V_O near the a-SiO2/a-InGaZnO4 interface, model 2, distance from interface 1 into the amorphous SiO2: 1.7 Å by DFT-HSE06 (remark: one site in one model; shallow levels aren't counted; includes a wider rearrangement of the stack) -> lowest-formation-energy charge state with the Fermi level at the valence band edge of amorphous InGaZnO4 2 e, q(EF = E_CBM), a-InGaZnO4 0.00 e